Calculations on RuTi2O6 [P312] with LDA yield an electronic density of states near the Fermi level (within about 0.2 eV) of 0.510 states/eV per atom, a spin polarization near E_F of -22.14 % and a largest local magnetic moment (spin contribution) of 1.013 μ_B.

With r2SCAN+D3(BJ), we obtain for Re1 S6 Se2 V3 [Imm2, #44] (remark: doubtful: it includes the strain energy of another functional's geometry) an enthalpy of formation of -0.94 eV per atom.

With PBEsol, we obtain for Li1 Rb1 Se1 [P4/nmm, #129] (remark: without LO-TO splitting) an ω_max(Γ) of 358 cm^-1.

With HSE06+D3, we obtain for Br2 H2 Hf2 O1 Te1 [Pm, #6] an average nearest-neighbor distance at the 6-coordinate O site of 2.202 angstrom.

With r2SCAN, we obtain for Ba4TiRu3O12 [R-3m] (at 7.5 GPa) a lattice parameter a of 5.635 angstrom, a unit-cell edge length c of 28.05 angstrom, a density ρ of 7.056 g cm⁻³, an average nearest-neighbor distance of 2.135 angstrom, a distance from barium to the closest atom in its first coordination shell of 2.752 angstrom and a maximum distance from Ba to its first-shell neighbors of 2.946 angstrom.

With HSE12, we obtain for SrZn5Se6 [C2/m] a calculated min. direct gap of 2.343 eV.

With TPSS, we obtain for Co2CuAl3 [P3m1] a calculated band-gap energy of 0.00 eV.

Calculations on IrSi (iridium monosilicide) [Pmmn, #59] (cell parameters taken from NiSi) with MS-B86bl yield an electronic density of states near the Fermi level (within about 0.2 eV) of 0.738 states/eV per atom and an average Fermi velocity of 3.574 10⁵ m/s.

Calculations on SrTiO3 (strontium titanate) [Imma, #74] with mBJ yield a median photon energy of the optical transitions of 6.689 eV.

Calculations on Al2 Ga1 In1 Sb4 [R3m, #160] with PBEsol yield a G_H of 26.13 GPa, a Hill-averaged Young's modulus of 66.72 GPa, a C11 of 88.03 GPa, a C12 of 32.92 GPa, a C13 of 27.51 GPa and a C33 of 96.54 GPa.

With PET-OMat-S (machine-learned potential), we obtain for Cu1 In4 Pd5 [P4/mmm, #123] a lowest zone-centre optic mode frequency (negative when imaginary) of 42.60 cm^-1.

With HSE06, we obtain for Al4 As7 Ga1 In3 Sb1 [Pm, #6] (+2.4% (100) biaxial strain) a volume per atom of 26.3 Å3/atom.

Calculations on Ag1 Ba1 Hf1 Na1 S4 [I-4, #82] with SCAN+rVV10 yield a calculated band-gap energy of 2.22 eV.

Calculations on Cl1 H2 La1 [R-3m, #166] with rev-vdW-DF2 yield a volume per atom of 17.1 Å3/atom.

With HSE06, we obtain for Ca2Pd2Ag [C2/c] an enthalpy of formation of -0.66 eV per atom.

With PBEsol, we obtain for Bi1 Ca2 Mn1 O6 [C2/m, #12] (-2.4% [010] uniaxial strain) a total magnetic moment per atom of 0.27 μB/atom.

Calculations on Ba1 Ir1 O4 Rb2 [P-4m2, #115] with SevenNet-0 (machine-learned potential) yield a maximum zone-centre phonon frequency ω_max of the modelled cell of 701.1 cm^-1.

Calculations on Ti2Rh4Ni2B [I4/mmm] with HSE06 yield a calculated band-gap energy of 0.00 eV.

Calculations on Sc5Ru4In [P4/mmm] with r2SCAN yield a volume per atom of 17.5 Å3/atom.

With r2SCAN, we obtain for Cd3 Se2 Sn2 Te3 [C2/m, #12] a lowest zone-centre optic mode frequency (negative when imaginary) of -34.45 cm^-1.

Calculations on Ga1 Ni2 Ti1 [P4/mmm, #123] (cell parameters taken from TiNi2Al) with PBEsol (remark: without LO-TO splitting) yield an ω_max(Γ) of 282 cm^-1.

Calculations on Cu4 Si1 [I4/m, #87] with PET-OMat-S (machine-learned potential) yield a C44 of 64.47 GPa, a Poisson's ratio from the Hill-averaged bulk and shear moduli of 0.366, a longitudinal wave velocity of the polycrystalline aggregate of 4.960 km s⁻¹, a polycrystalline transverse sound velocity of 2.278 km s⁻¹ and a Debye temperature (elastic) of 334.8 K.

With r2SCAN, we obtain for ordered Ge0.5Sn0.5Te [P4/mmm, #123] a volume per atom of 29.5 Å3/atom.

With PET-MAD-S 1.6 (machine-learned potential), we obtain for B4 V3 [Immm, #71] (+3% shear deformation between [001] and [010]) a strain energy per atom of 5.304 meV/atom and a shearing stress (τ) of 6.812 GPa.

With r2SCAN, we obtain for Co1 Cu1 F6 Rh1 [P312, #149] (remark: doubtful: the run may have ended in a false, metastable or unconverged electronic or spin state) a density ρ of 5.308 g cm⁻³, an average nearest-neighbor distance of 2.039 angstrom, a lattice parameter a of 5.244 angstrom, a unit-cell edge length c of 4.458 angstrom and an average nearest-neighbor distance at the 6-coordinate Cu site of 2.119 angstrom.

Calculations on TiNb2Al [P42/mmc] with PET-OMat-S (machine-learned potential) yield an enthalpy of formation of -0.18 eV per atom.

With PBEsol, we obtain for F5 O1 V2 [C2, #5] (-2.4% (001) biaxial strain) a volume per atom of 12.4 Å3/atom.

With MVS, we obtain for Re3 Ta1 Ti1 [Fmm2, #42] an electronic density of states near the Fermi level (within about 0.2 eV) of 0.501 states/eV per atom.

With PBEsol, we obtain for As2 Hf3 Sb2 Zr1 [P-6m2, #187] a volume per atom of 21.3 Å3/atom.

Calculations on F5 K1 [I41/amd, #141] with optB88-vdW yield an enthalpy of formation of -1.24 eV per atom.

With GFN1-xTB (tight binding), we obtain for Al3 As7 Ga4 [P1, #1] a lowest zone-centre optic mode frequency (negative when imaginary) of 62.76 cm^-1.

Calculations on layered lithium chromium oxide [R-3m, #166] (uniaxial strain ∥ [0001]: +1.6%, transverse dimensions constant) with r2SCAN (remark: not the ground state) yield a total magnetic moment per atom of 0.75 μB/atom.